We ran PET-OMat-S (machine-learned potential) on Nb$_2$W$_7$ in P-3m1, no. 164 and found that its lowest optical phonon at the zone centre (negative if imaginary) is 109.1 cm⁻¹. When CrPd2 in Cmcm is calculated with DFT (PBEsol) (remark: not the ground state), the volume is 14.1 Å³/atom. When TaMnCoAl in F-43m (+2.4% biaxial strain in the (110) plane, other dimensions held) is calculated with hybrid DFT (HSE06), the mean distance to the nearest neighbour is 2.566 Å, the shortest distance from Al to its first shell of neighbours is 2.564 Å and the longest distance from Al to its first shell of neighbours is 2.612 Å. When FrAg$_2$CuS$_2$ in C2/m, no. 12 is calculated with DFT (r2SCAN), the volume is 31.1 Å³/atom. When NbCo$_4$Al$_5$ in P4/mmm, no. 123 is calculated with PET-OMat-S (machine-learned potential), the shear modulus (Hill average) is 99.73 GPa, the Young's modulus (Hill average) is 249.5 GPa, the elastic constant C11 is 275.6 GPa, the elastic constant C12 is 105.8 GPa, the elastic constant C13 is 123.7 GPa and the elastic constant C33 is 245.5 GPa. We ran rVV10 on C$_5$H$_5$FAtN in P2$_1$/m, no. 11 and found that its formation energy is -0.26 eV/atom. When Ba2Sr4TiO8 in I4/mmm is calculated with hybrid DFT (HSE06), the onset of strong absorption (10 per μm) is 4.662 eV, the reflectance at 589 nm is 10.10 %, the refractive index at 589 nm is 1.932, the extinction coefficient at 589 nm is 0.000, the refractive index at 193 nm is 1.940 and the extinction coefficient at 193 nm is 0.385. We ran r2SCANh on HgZn$_3$S$_3$Te in R3m, no. 160 and found that its calculated band gap is 0.00 eV. We ran rev-vdW-DF2 on PbSiC$_2$ in Pmm2, no. 25 and found that its formation energy is 0.85 eV/atom. We ran DFT (r2SCAN) on AuCu$_2$GeTe$_4$ in I-42m, no. 121 and found that its volume is 27.4 Å³/atom. When In$_2$B$_2$N$_3$As in P3m1, no. 156 is calculated with vdW-DF-cx, the volume is 13.2 Å³/atom. When Ga$_3$As$_2$Se in P-3m1, no. 164 is calculated with MS-B86bl, the formation energy is -0.13 eV/atom.